Calculated properties

| crystal | symmetry | theory | result |
|---|---|---|---|
| mercury dibromide | Cmc2<sub>1</sub>, orthorhombic | r²SCAN+D4 | net magnetic moment μ 0.00 μB per atom |
| LuHfHO3 | R3m | r2SCAN | heat of formation -3.08 eV/atom |